First-principles data

| compound | symmetry | system | functional | result |
|---|---|---|---|---|
| KRuO4 | I41/a | +4.5% biaxial strain in the (110) plane, other dimensions held | DFT (PBEsol) | mean nearest-neighbour distance 1.916 Å; minimum first-shell distance around Ru 1.731 Å; distance from ruthenium to the furthest atom in its first coordination sphere 1.732 Å |
| ZnTe | P63mc | uniaxial strain ∥ [0001]: +1%, transverse dimensions constant | DFT (PBEsol) | mean nearest-neighbour distance 2.628 Å; minimum first-shell distance around Zn 2.627 Å; distance from zinc to the furthest atom in its first coordination sphere 2.644 Å |
| hexagonal BaCl2 | - | uniaxial strain ∥ [11-20]: -1.5%, transverse dimensions constant | DFT (PBEsol) | mean nearest-neighbour distance 3.086 Å; minimum first-shell distance around Ba 2.989 Å; distance from barium to the furthest atom in its first coordination sphere 3.324 Å |
| TlGaPAs | Pmm2 | constrained to the InGaPAs lattice | DFT (PBEsol) | mean nearest-neighbour distance 2.439 Å; mean distance d_avg of the 4 nearest atoms from the Tl site 2.591 Å |